Computed values

Calculations on a (101̄0)-oriented hexagonal La₃FeInS₇ surface (No. 173) (half a layer of Fe termination above S, S, S, La, LaS, InS, La, S, S, S, S, La, InS, LaS, La, S, S, S, 2 Fe and S, from the bulk band edges) with DFT-r2SCAN yield an ionization energy of 4.93 eV.
Calculations on a (1 0 0)-oriented monoclinic VO₃ surface (No. 12) (VO₂ termination above O, from the bulk band edges) with r²SCAN+rVV10 yield an ionization energy of 7.19 eV.